Task: estimate the HSE06 ΔSCF on r²SCAN+rVV10 geometries result for an N atom (bonded to N, and to Zn of the surface) of intact adsorbed N2O on clean amorphous InGaZnO4 (surface concentration Γ = 0.86 nm⁻²) (remark: its lab check passed, but had no case like this; one small patch, and a learned potential made the glass; less sure, as electrons probably drifted into a level that the hole pulls down).
Answer: N 1s binding energy (referenced to the vacuum level of the adsorbate-free surface, calibrated to one measured line) 408.53 eV

Task: estimate the HSE06 (partly with r²SCAN force constants) + T-matrix and Boltzmann transport result for Co incorporated on the Si sublattice in 4H-SiC (P63mc) (4H, hexagonal silicon site, +1 charge state, electron-phonon scattering neglected, isotropic average) (remark: the same calculation in r2SCAN missed its lab check on dopants that give free carriers; the defect's scattering is probably a little low; from a small supercell, whose images affect the defect strongly).
Answer: lattice thermal conductivity κL (300 K, 1e17 defects/cm³) 471 W/(m K), lattice component of the thermal conductivity at room temperature with 1 × 10¹⁸ defects per cm³ 463 W/(m K), phonon thermal conductivity at room temperature and a defect density of 1 × 10¹⁹ cm⁻³ 407 W/(m K), kph (300 K, defect conc. 1e20 cm⁻³) 252 W/(m K) and phononic thermal conductivity at room temperature with 1 × 10²¹ defects per cubic centimetre 115 W/(m K)

Task: estimate the DD-r²SCAN result for a vacancy of N in β-Si3N4 (P63/m) (in its lowest form at each charge) (remark: not checked against measurements).
Answer: lowest principal elastic dipole moment at charge +1 and EF = Ev (positive sign: defect expands the lattice) -5.0 eV, intermediate principal value of the elastic dipole tensor (positive = expansive) for charge state +1, Fermi level at the VBM -5.0 eV and largest principal value of the elastic dipole tensor in charge state +1 with the Fermi level at the VBM (positive for lattice expansion) -3.7 eV

Q: What does PBEsol give for tetragonal (P42/nmc) ZrO2 with Ge on 18.8% of the cation sites (stress-free, one quasi-random Zr26Ge6O64 cell) (remark: not checked against measurements)?
A: The mean optical dielectric constant is 5.41.

Task: estimate the PBEsol result for rock salt Al0.67Sc0.33N with Be on 18.8% of the cation sites and compensating vacancies on 6.25% of the N sites (stress-free, one quasi-random Al23Sc16Be9N45 cell) (remark: not checked against measurements).
Answer: a-axis lattice constant 4.217 Å

Task: estimate the transition-state theory on optB88-vdW//r²SCAN+rVV10 result for pinacolborane adsorbed on bare Ru(0001) (1.01 nm² cell) (remark: not checked against measurements).
Answer: Arrhenius activation energy for molecular desorption (250 °C) 0.55 eV, log10 of the rate constant for non-dissociative desorption in s⁻¹ at 150 °C 9.4, log10 of the rate constant for non-dissociative desorption in s⁻¹ at 250 °C 10.7, log10 of the rate constant for non-dissociative desorption in s⁻¹ at 350 °C 11.5 and log10 of the rate constant for non-dissociative desorption in s⁻¹ at 450 °C 12.1

Q: What does transition-state theory on r²SCAN+rVV10 give for one H2 molecule in carbon-doped oxide (SiCOH) with two CH3 for every three Si (amorphous Si27C18O45H54 model) (bottleneck geometry for a single cell: centre to nearest atom of the empty glass 1.58 Å, shortest guest–glass separation H···H 2.11 Å) (remark: not checked against measurements; the glass is a bond-switching model; uncertain by an order of magnitude or more; a real film may be far more permeable)?
A: The log10 of that cell's dilute-gas permeability in mol/(m s Pa) at 25 °C is -14.5, the log10 of that cell's dilute-gas permeability in mol/(m s Pa) at 200 °C is -13.8 and the log10 of that cell's dilute-gas permeability in mol/(m s Pa) at 400 °C is -13.3.

Task: estimate the ωB97M-V//ωB97X-D3(BJ) result for the RhH2 + H⁻ channel of DEA to gaseous RhH3 (remark: not checked against measurements).
Answer: thermochemical threshold Eth(0 K) 2.04 eV

Q: What does HSE06 (relaxed in HSE06) give for the N-for-O substitution in amorphous In-Ga oxide with 1 In to every 2 Ga (original O-site coordination: 1 Ga + 2 In at 1.84, 2.11 and 2.19 Å, respectively) (remark: a learned potential made the glass; not checked against measurements, and a related check on crystals missed; one site in one model; includes a lasting rearrangement of the glass)?
A: The (0/+1) thermodynamic transition level below the conduction band edge is 0.75 eV, the (-1/+1) thermodynamic transition level above the valence band edge is 2.18 eV and the (0/+1) thermodynamic transition level above the valence band edge is 2.34 eV.

Q: What does scalar-relativistic r²SCAN give for the oxygen–strontium neutral-atom pair in isolation (lowest state found, E(AB) − E(A) − E(B)) (remark: not checked against measurements)?
A: The pair interaction energy at an interatomic distance of 0.45 Å is 868.1 eV, the pair interaction energy at an interatomic distance of 0.5 Å is 646.5 eV, the pair interaction energy at an interatomic distance of 0.6 Å is 376.7 eV, the pair interaction energy at an interatomic distance of 0.7 Å is 221.1 eV, the pair interaction energy at an interatomic distance of 0.8 Å is 127.9 eV and the pair interaction energy at an interatomic distance of 0.9 Å is 73.43 eV.

Q: What does r²SCAN+SOC + Boltzmann transport give for AuCu3-type In3Y (Pm-3m) (remark: the same calculation in r2SCAN missed its lab check)?
A: The EMFP at 295 K (ρλ product / phonon-limited resistivity) is 8.02 nm and the current-weighted mean electron scattering length λ_mfp at 295 K is 9.03 nm.

Q: What does RPBE + Boltzmann transport give for CuMg2 (Fddd) (a < b < c axis setting) (remark: the same calculation in r2SCAN missed its lab check)?
A: The electron mean free path in the a direction at 295 K, as the ρλ product over the electron-phonon resistivity is 22.0 nm, the λb at 295 K, electron mean free path from (ρλ)_b/ρph,b is 20.4 nm, the c-axis electron mean free path at 295 K, ρλ/ρph is 21.7 nm, the a-axis electron mean free path at 295 K (current-weighted average) is 23.3 nm, the λe along b (current-weighted, T = 295 K) is 21.8 nm and the current-weighted electron MFP along c at 295 K is 23.5 nm.

Q: What does HSE06 give for tetragonal (P42/nmc) HfO2 with Y on 3.12% of the cation sites, Sc on 3.12% of the cation sites and compensating vacancies on 1.56% of the O sites (stress-free, one quasi-random Hf30YScO63 cell) (remark: not checked against measurements; the tetragonal cell is distorted, and is tetragonal only on average)?
A: The shortest axis of the pseudocubic unit cell is 5.075 Å, the intermediate pseudo-cubic cell parameter is 5.102 Å and the max(apc, bpc, cpc) is 5.201 Å.

Q: What does r²SCAN give for a Zn atom (bonded to 4 O; 3.35 Å from the defect) at an O vacancy (charge 0; the missing O was bonded to 3 In; nearest metals In at 2.0 Å, In at 2.1 Å, In at 2.3 Å, In at 2.9 Å and Zn at 3.2 Å) in amorphous phase of In-Ga-Zn-O with 10:1:1 cation stoichiometry (remark: not checked against measurements; a learned potential made the glass; it may ionize in a larger cell; with the core hole its sign may differ)?
A: The initial-state Zn 1s core-level shift (CLS) from the mean Zn binding energy in the defect-free film is 0.27 eV and the initial-state chemical shift of the Zn 1s XPS binding energy from the same atom's defect-free value is 0.01 eV.

Q: What does ωB97M-V/SMD//B3LYP-D4 with no outer waters give for the aqueous conversion of [Fe(C6H4O2)(H2O)4] (octahedral, quintet, ligand bound by 2 phenolic O) to [Fe(C6H4O2)(H2O)3] (trigonal bipyramidal, quintet, ligand bound by 2 phenolic O) (balanced by liquid water; ligand, in any protonation state: catecholate) (remark: not checked against measurements)?
A: The ΔG°(25 °C) is 4.3 kJ/mol.

Task: estimate the r²SCAN result for Ir (Fm-3m) (tensile axis ∥ [100], all other σij = 0) (remark: past the first instability in r2SCAN).
Answer: stiffness of the softest long-wavelength acoustic mode at a tensile strain of 12.5% 93.2 GPa, stiffness of the softest long-wavelength acoustic mode at a tensile strain of 15% 62.3 GPa and stiffness of the softest long-wavelength acoustic mode at a tensile strain of 17.5% 28.7 GPa

Q: What does r²SCAN-D4//ωB97X-D3(BJ) give for the gas-phase dissociative ionization e⁻ + PHMe → PMe + H⁺ + 2 e⁻ (remark: not checked against measurements)?
A: The thermochemical threshold Eth(0 K) is 16.75 eV.

Q: What does r²SCAN+rVV10//rev-vdW-DF2 give for atomic hydrogen on the Si-terminated (011) face of RhSi with the MnP structure (lattice axes b < a < c) (periodic surface cell of 1.58 square nanometres) (remark: not checked against measurements; at best metastable in rev-vdW-DF2)?
A: The average formation energy per adsorbate at a coverage of 20.2 nm⁻², relative to gas-phase H2 is -0.15 eV.

Q: What does RPBE ΔSCF on r²SCAN+rVV10 geometries give for an S atom (bonded to H and C, and to 2 Mo of the surface) of intact adsorbed EtSH on bare Mo(110) surface (surface concentration Γ = 0.89 nm⁻²) (remark: not checked against measurements; at best metastable, as a reacted form is lower)?
A: The core-level S 2p3/2 binding-energy shift (relative to S bonded to H and C in gaseous EtSH, after adding the adsorbate-free surface's work function) is -0.71 eV.

Q: What does r²SCAN+rVV10 give for a freestanding Hf0.5Zr0.5O2 membrane with (001) faces and 6 cation layers, derived from the monoclinic P21/c polymorph (alternating planes of hafnium and zirconium, oxygen atoms added as peroxide, 1 on each face per 27 Å² cell) (remark: not checked against measurements; the k-mesh can miss a band edge)?
A: The higher of the two faces' vacuum levels minus the valence band edge energy is 7.12 eV, the ionization potential (IP) at the face with the lower vacuum level is 6.78 eV, the electron affinity (EA) at the higher-vacuum-level face is 3.51 eV, the depth of the conduction band minimum below the lower of the two surface vacuum levels is 3.17 eV and the calculated E_gap (counting any surface states) is 3.61 eV.

Q: What does DD-PBE0 on HSE06 geometries give for Si incorporated on the Hf sublattice next to N incorporated on the O sublattice in monoclinic HfO2 (P21/c) (charge 0, spin 1/2, on the O site with 4 Hf at a mean 2.20 Å, about C1 symmetry, nucleus: Hf with 6 O at 2.01 to 2.30 Å and 1 N at 2.38 Å, 2.38 Å from the atom with the most spin) (remark: this charge is never the stable one; the isotropic part lacks core polarization)?
A: The isotropic hyperfine coupling constant of ¹⁷⁷Hf is -3.51 MHz and the ¹⁷⁷Hf anisotropic hyperfine parameter b (A∥ = a + 2b) is 1.03 MHz.

Task: estimate the LAK on r²SCAN geometries result for an O atom (bonded to 2 In, 1 Ga and 1 Zn; 3.77 Å from the defect) at interstitial H (charge +1; as a hydroxyl; nearest metals Ga at 2.3 Å, Ga at 2.3 Å, Zn at 2.7 Å, In at 2.8 Å and Zn at 3.0 Å) in amorphous phase of In-Ga-Zn-O with 2:1:2 cation stoichiometry (remark: such values missed their lab check; a learned potential made the glass; the sign means little, as η is near 1).
Answer: ¹⁷O NMR quadrupolar coupling parameter C_Q -2.20 MHz

Q: What does PBEsol give for an ordered alloy formed by replacing 1 out of every 8 Al atoms with Mn in AlN (P63mc) (wurtzite phase, neutral Al7MnN8 cell with P3m1 symmetry)?
A: The average cell edge a reduced to the host unit cell is 3.134 Å and the mean c lattice constant per host cell is 4.977 Å.

Task: estimate the r²SCAN+rVV10 result for a Sn atom (bonded to 4 N, and to 2 Rh of the surface) of intact adsorbed Sn(NMe2)4 on bare Rh(111) (coverage 1.01 per nm²) (remark: partly dissociated, with a bond stretched by over 18%; at best metastable, as a reacted form is lower).
Answer: shortest Sn–N bond 2.07 Å, length of the longest tin–nitrogen bond 2.44 Å, bond length between adsorbate Sn and surface Rh 2.71 Å and Δz above the uppermost heavy atom of the adsorbate-free surface 2.4 Å

Task: estimate the PBE0-D3(BJ)//ωB97X-D3(BJ) result for a ligand-exchange intermediate for SiCl4(g) + AlH3(g) → SiHCl3(g) + AlH2Cl(g) (2S+1 = 1, both reactant-side and product-side bonds present) (remark: not checked against measurements).
Answer: 298 K enthalpy referenced to the isolated reactants -7.0 kJ/mol

Task: estimate the RPBE//rev-vdW-DF2 result for TiBr3 adsorbate on Al3Ti(110), Al-terminated (remark: the same calculation in rev-vdW-DF2 missed its lab check; the program warned about an electronic state).
Answer: adsorption energy (negative values indicate binding) -1.61 eV and E_form (ref. Ti(s), HBr(g), H2(g)) -4.51 eV

Task: estimate the HSE06 result for Cl on S's site beside a vacancy of S across the layer in free-standing monolayer 2H-WS2 (remark: such sites, shapes and spins missed their lab check).
Answer: distance from Cl to the nearest W atom, charge state q = -1 2.44 Å and q_Bader(Cl), charge state -1 -0.58 e

Task: estimate the RPBE//r²SCAN+rVV10 result for the reaction SiH3CH3(g) + H* → SiH2CH3* + H2(g) (exchange with a surface group; the two bonds swap partners) at a surface Ge atom next to Si on H/Si(001)-(2×1) surface (computational cell spanning 2.36 nm^2) (remark: not checked against measurements).
Answer: transition-state energy above the adsorbed reactants 1.94 eV, ETS relative to the separated reactants 2.15 eV and effective activation barrier E_eff (maximum height of any state above any preceding state, desorption included) 2.15 eV

Task: estimate the rev-vdW-DF2//r²SCAN+rVV10 result for the reaction BuSH → SBu* + H* (by S-H scission; BuSH = butanethiol) on wurtzite CoO(0001) with 5.7 bridging OH per nm² (a model of native cobalt oxide) (1.40 nm² periodic slab model) (remark: not checked against measurements; this method nearly closes the oxide's gap).
Answer: E(adsorbed products) − E(separated reactants), with the surface annealed -1.43 eV

Q: What does rev-vdW-DF2//r²SCAN+rVV10 give for the reaction RuO4 → RuO3* + O* at a full inhibitor layer of hexafluoroacetylacetone (enol) (bound by Hhfac → C5HO2F6* + ½ H2; 2.7 per nm²) on pristine Cu(111) (1.48 nm² periodic slab model) (remark: not checked against measurements; the inhibitors move aside, over an unknown barrier)?
A: The ΔEr for forming the adsorbed products from the non-interacting reactants is -1.59 eV.

Q: What does TASK give for CoW2B2 (Immm) (remark: not checked against measurements)?
A: The ρλ along the a axis at constant λ is 10.1 ×10⁻¹⁶ Ω m², the ρ₀λ product along b (constant mean free path approximation) is 8.53 ×10⁻¹⁶ Ω m², the (ρ₀λ)_c, constant mean free path is 15.0 ×10⁻¹⁶ Ω m² and the direction-averaged ρ₀λ product (constant mean free path approximation) is 10.6 ×10⁻¹⁶ Ω m².

Task: estimate the r²SCAN ΔSCF on r²SCAN+rVV10 geometries result for a surface F atom (bonded to Ge; level with the surface's top heavy atom; one of 6 alike) of fluorinated (110) surface of rutile GeO2 with 5.6 terminal and 5.6 bridging F atoms per nm² (remark: its lab check passed, but had no case like this).
Answer: F 1s CEBE (vs. vacuum, calibrated to one measured line) 691.56 eV